First-principles data

formula & space group & functional & result & expt. \\
\hline
rhombohedral ordered Cd$_{0.8}$Zn$_{0.2}$S & R3m & r2SCAN+rVV10 & density ρ 4.70 g/cc; energy relative to competing phases 23 meV atom⁻¹; cohesion energy 3.03 eV/atom & - \\
olivine-type Cd$_{2}$GeO$_{4}$ & - & r²SCAN & density ρ 6.24 g/cc; energy relative to competing phases -33 meV atom⁻¹; cohesion energy 4.05 eV/atom & density 6.4 g/cm³ (olivine, direct density measurement) \\
monoclinic Y$_{2}$IrSn$_{2}$ & C2/m & r²SCAN & density ρ 8.36 g/cc; energy relative to competing phases -7 meV atom⁻¹; cohesion energy 5.25 eV/atom; density of states at the Fermi energy 0.44 per eV per atom & - \\
Ca2MnGaO5 & Pnma & r²SCAN & density ρ 4.31 g/cc; energy relative to competing phases -7 meV atom⁻¹; cohesion energy 5.37 eV/atom; density of states at the Fermi energy 0.07 per eV per atom & - \\